DFT results

HfO2(-111) (monoclinic, hydroxylated, 2.3 terminal OH nm⁻² + 2.3 bridging OH nm⁻²), F atom (in F4HMoO; bonded to Mo; one of 2 alike) of the adsorbed product of the step O-MoF5* + H2O → O-MoF4(OH)* + HF (earlier: MoF6 binds at O-H and loses F as HF), 0.76 nm⁻² coverage / PBEsol ΔSCF on r²SCAN+rVV10 geometries (remark: its lab check passed, but had no case like this; the product may have lower forms) / F 1s XPS binding energy referred to the vacuum level of the surface before adsorption and calibrated to a single measured peak 690.39 eV
Al2O3 layer on the (0001) surface of Al0.25Ga0.75N, added F atom (bonded to 2 Al at 1.69 to 2.01 Å with an angle of 142°; 1.4 Å into the amorphous Al2O3 from the interface at the N face (000-1) of Al0.25Ga0.75N) at an O vacancy with added 2 F (charge 0; 1.2 Å into the amorphous Al2O3 from the interface at the N face (000-1) of Al0.25Ga0.75N) in a stack / HSE06 ΔSCF (remark: atoms' shifts narrowly missed their lab check; one small model of the interface; the glass has partly ordered) / F 1s XPS binding energy from the valence-band edge of Al0.25Ga0.75N, calibrated with one measured peak 684.39 eV
amorphous Al2O3 surface at a coverage of 7.2 OH per nm², F atom (bonded to Al of the surface) of reacted MoF6 (split into F5MoO (with O from the slab, with no bond to the surface) and F (on Al)), 0.90 nm⁻² coverage / HSE06 ΔSCF on r²SCAN+rVV10 geometries (remark: its lab check passed, but had no case like this; one small patch, and a learned potential made the glass; the surface is metastable, as it has a lower form; includes a rearrangement of the slab; other products may be lower) / F 1s XPS binding energy referred to the vacuum level of the surface before adsorption and calibrated to a single measured peak 689.63 eV
α-cristobalite SiO2(101) with OSiMe3 and OH coverages of 2.4 and 2.4 nm⁻², F atom (bonded to C of the surface; accepting an H bond from O) of reacted XeF2 (split into Xe (with no bond to the surface), F (on Si) and CH3F (with CH3 from the slab, with no bond to the surface)), 0.61 nm⁻² coverage / PBEsol ΔSCF on r²SCAN+rVV10 geometries (remark: its lab check passed, but had no case like this; one of several forms of this termination; other products may be lower) / F 1s XPS binding energy referred to the vacuum level of the surface before adsorption and calibrated to a single measured peak 691.68 eV
clean C54-TiSi2(001), F atom (bonded to C, and to Ti of the surface; F-C 1.57 Å, F-surface Ti 2.10 Å; one of 2 alike) of intact adsorbed hexafluorobutadiene, 0.64 nm⁻² coverage / r²SCAN ΔSCF on r²SCAN+rVV10 geometries (remark: its lab check passed, but had no case like this; the thin slab distorts; the surface is metastable, as it has a lower form; at best metastable, as a reacted form is lower) / binding energy of the F 1s photoemission line (zero at the Fermi level, calibrated using one measured line) 685.64 eV
amorphous InGaZnO4 with 6.9 OH per nm², F atom (bonded to Si; F-Si 1.66 Å) of intact adsorbed SiF4, coverage 0.86 per nm² / PBEsol ΔSCF on r²SCAN+rVV10 geometries (remark: its lab check passed, but had no case like this; one small patch, and a learned potential made the glass; the surface is metastable, as it has a lower form; a bond of the surface opens) / F 1s XPS binding energy referred to the vacuum level of the surface before adsorption and calibrated to a single measured peak 691.35 eV
bare CoSi2(111), ending in a Si-Co-Si trilayer, F atom (in F5W; bonded to W; one of 3 alike) of reacted WF6 (split into F5W (on Co and Si) and F (on Si)), coverage 0.91 per nm² / RPBE ΔSCF on r²SCAN+rVV10 geometries (remark: its lab check passed, but had no case like this; other products may be lower) / binding energy of the F 1s photoemission line (zero at the Fermi level, calibrated using one measured line) 684.91 eV
0.25 ML O(hcp)/Ru(0001)-(2×2), F atom (bonded to Si, and to Ru of the surface) of intact adsorbed SiMe3F, 0.99 nm⁻² coverage / r²SCAN ΔSCF on r²SCAN+rVV10 geometries (remark: its lab check passed, but had no case like this) / binding energy of the F 1s photoemission line (zero at the Fermi level, calibrated using one measured line) 686.14 eV